DFT results

Crystal; Symmetry; System; Method; Result; measured
MgTa₂O₆; P3̄1m; -; DFT-r2SCAN; net moment 0.00 μB per atom; -
Nb₂₀Co₃Pt₆Al; P2/m; -; DFT-r2SCAN; bulk modulus 209 GPa; -
YPa3V4WSi3O28; P1; -; r2SCAN+U; calculated band gap 2.54 eV; -
GdY6HfSi8O28; P1; -; DFT-r2SCAN; energy of formation -3.42 eV per atom; -
Ga₂Ti₄₉O₂₅; P3m1; -; DFT-r2SCAN; "mean surface energy of the equilibrium shape 0.51 J/m²; share of the equilibrium shape on its main form of face 85 %; flatness of the equilibrium shape 10.72; elongation of the equilibrium shape 1; sphericity of the equilibrium shape 0.42"; -
ThO₂; P4₂/mnm; -; r2SCAN+rVV10; "density 8.52 g/cm³; cohesive energy 8.01 eV/atom"; "ThO2 (Fm-3m): cohesive energy 8.022 eV per atom (heats of formation); ThO2 (fluorite, Fm-3m): density 10 g/cm³ (theoretical density)"
Ti₆N₇(0001) surface; P3̄m1; -; DFT-r2SCAN; adsorption energy of whole H2O in r2SCAN -0.13 eV; -
Mg₄VS₅; I4/m; neutral vanadium vacancy defect (Va_{V}); r2SCAN+rVV10; change of the net moment by a vacancy 2.04 μB; -